[ωB97M-V//r2SCAN+rVV10] amorphous SiO2 with 4.1 OH/nm², reaction EtSH → SEt* + H* (by S-H scission, opening one of the surface's Si-O bonds; EtSH = ethanethiol), in-plane cell area 1.45 nm² (remark: not checked against measurements; one patch of a glass that a learned potential made; the slab has a lower form): energy of the adsorbed products relative to the separated reactants = 0.02 eV
[r2SCAN+rVV10//rev-vdW-DF2] reaction CCH2CHC* + O* → CCHCHC* + OH* on the Ir(211) surface (remark: not checked against measurements): ΔE_rxn (species adsorbed separately) = -0.04 eV
[optB88-vdW//rev-vdW-DF2] CH2C* → CHC* + H* on the Si-terminated TaSi2(10-12) surface (remark: not checked against measurements): ΔE_rxn (species adsorbed separately) = -0.02 eV
[r2SCAN+rVV10] bare Ru(0001), reaction [C4H7O]* + HfCp(NMe2)3 → NMe2* + [C4H7O]Hf(C5H5)(NMe2)2* (HfCp(NMe2)3 = (cyclopentadienyl)tris(dimethylamido)hafnium) at a full inhibitor layer of butanal (bound by butanal → C4H7O* + ½ H2; 3.8 per nm²), 1.57 nm² cell (remark: not checked against measurements; a product has no bond to the surface, and might desorb): energy of the adsorbed products relative to the separated reactants = -0.38 eV